DFT results

Crystal, System, Theory, Remark, Result
"Si(100)-(2×1), with one H on each dimer atom", "reaction Si-H* + Si2H6 → Si-SiH3* + SiH4 (ligand exchange on a hydrogen-ended surface), 1.18 nm² cell", transition-state theory on HSE06-D3(BJ)//r2SCAN+rVV10 with a CCSD(T) cluster correction, not checked against measurements, "log10 of the rate of crossing the barrier in s⁻¹ (from the gas at 1 Torr, per free site, 100 °C) -27.2; log10 of the rate of crossing the barrier in s⁻¹ (from the gas at 1 Torr, per free site, 200 °C) -21.0; log10 of the rate of crossing the barrier in s⁻¹ (from the gas at 1 Torr, per free site, 300 °C) -16.9; log10 of the rate of crossing the barrier in s⁻¹ (from the gas at 1 Torr, per free site, 400 °C) -14.1; log10 of the rate constant of crossing the barrier in s⁻¹ (from the adsorbed state, 100 °C) -22.3; log10 of the rate constant of crossing the barrier in s⁻¹ (from the adsorbed state, 200 °C) -14.9"
α-cristobalite SiO2(101) terminated by 4.9 non-geminal single silanol groups per nm², "reaction OH* + MeSO3H → O3SMe* + H2O (surface group's replacement), 1.63 nm² surface cell", transition-state theory on rev-vdW-DF2//r2SCAN+rVV10, not checked against measurements, "log10 of the rate of crossing the barrier in s⁻¹ (from the gas at 1 Torr, per free site, 100 °C) -1.7; log10 of the rate of crossing the barrier in s⁻¹ (from the gas at 1 Torr, per free site, 200 °C) -1.3; log10 of the rate of crossing the barrier in s⁻¹ (from the gas at 1 Torr, per free site, 300 °C) -1.1; log10 of the rate of crossing the barrier in s⁻¹ (from the gas at 1 Torr, per free site, 400 °C) -0.9; log10 of the rate constant of crossing the barrier in s⁻¹ (from the adsorbed state, 100 °C) -1.3; log10 of the rate constant of crossing the barrier in s⁻¹ (from the adsorbed state, 200 °C) 1.5"
2×1-reconstructed clean Ge(001), "reaction SiH2Cl2(g) → SiHCl2* + H* (dissociative adsorption; SiHCl2 goes to the Ge atom and H to the Si atom) at the two atoms of one dimer (bare Ge and bare Si), 2.56 nm² surface cell", transition-state theory on RPBE//r2SCAN+rVV10, r2SCAN+rVV10 missed its lab check on barriers, "log10 of the rate of crossing the barrier in s⁻¹ (from the gas at 1 Torr, per free site, 300 °C) -4.9; log10 of the rate of crossing the barrier in s⁻¹ (from the gas at 1 Torr, per free site, 400 °C) -3.9; log10 of the rate of crossing the barrier in s⁻¹ (from the gas at 1 Torr, per free site, 500 °C) -3.2"